{"compound": "Au3In2Ga", "space_group": "C2/c", "method": "DFT (r2SCAN)", "reflectivity for light of wavelength 450 nm [%]": 82, "reflectivity for light of wavelength 550 nm [%]": 83, "reflectivity for light of wavelength 633 nm [%]": 83, "reflectivity for light of wavelength 650 nm [%]": 83}
{"compound": "Bi2TeSe2", "space_group": "Immm", "method": "r2SCAN+rVV10", "shortest Bi–Se bond length [Å]": 2.93, "shortest Bi–Te bond length [Å]": 3.10}
{"compound": "BiCoS2", "space_group": "R-3m", "method": "DFT (r2SCAN)", "volume-specific absorption cross-section σ_abs/V of a small sphere in H₂O (400–700 nm) [μm²/μm³]": 15, "volume-specific absorption cross-section σ_abs/V of a small sphere in H₂O (700–1350 nm) [μm²/μm³]": 6.1}
{"compound": "CsTl2LaCl6", "space_group": "R3", "method": "r2SCAN+rVV10", "⟨V_Bader⟩(Cs) [Å³]": 39.0, "⟨V_Bader⟩(Tl) [Å³]": 33.9, "⟨V_Bader⟩(La) [Å³]": 21.4, "⟨V_Bader⟩(Cl) [Å³]": 36.1}
{"compound": "La2Rh2Ge", "space_group": "C2/c", "method": "DFT (r2SCAN)", "reflectivity for light of wavelength 450 nm [%]": 50, "reflectivity for light of wavelength 550 nm [%]": 49, "reflectivity for light of wavelength 633 nm [%]": 52, "reflectivity for light of wavelength 650 nm [%]": 52}
{"compound": "Gd2Zn(SO4)2(TeO3)2", "space_group": "P-1", "method": "r2SCAN shifted to the HSE06 gap", "refractive index extrapolated to infinite wavelength": 1.80, "clamped-ion dielectric permittivity ε(∞)": 3.25, "refractive index n (λ = 589 nm)": 1.83, "zero-frequency electronic birefringence Δn(0)": 0.077, "birefringence at 589 nm": 0.084, "Abbe number V_d": 49}
{"compound": "Ti4Pd5Cu", "space_group": "P4/mmm", "method": "DFT (r2SCAN)", "ħω_p [eV]": 3.45, "root-mean-square Fermi velocity [×10⁵ m/s]": 3.52, "ρλ [×10⁻¹⁶ Ω m²]": 15.2, "minimum unscreened plasma frequency [eV]": 2.21, "plasma frequency along the direction where it is highest [eV]": 3.92, "ρλ along the most favorable axis [×10⁻¹⁶ Ω m²]": 11.7}
{"compound": "TlAg3ZrSe4", "space_group": "P-43m", "method": "r2SCAN+rVV10", "shortest Zr–Se bond length [Å]": 2.53, "shortest Ag–Se bond length [Å]": 2.71, "shortest Tl–Se bond length [Å]": 3.03}